The (10-10) surface of Li2BaMg2Si2 (space group R-3m) (5.2 Å film) was studied in PBEsol, where its surface energy equals 0.94 J/m2.
a (101)-oriented Zr₂Ni₂Sb surface (space group P4/mbm) (9.6 Å film) was studied in MACE-MPA-0 (machine-learned potential), where its surface energy equals 1.57 J/m2.
Within r²SCAN+D3(BJ)-ATM, the (010) surface of Ti2Ru (space group Cmcm) (6.6 Å film) is found to have a surface energy of 2.80 J/m2.
Within vdW-DF2, a (100)-oriented Ca₅Ag surface (space group C2/m) (12.1 Å film) (remark: doubtful: it includes the strain energy of another functional's geometry) is found to have a surface energy of 0.62 J/m2.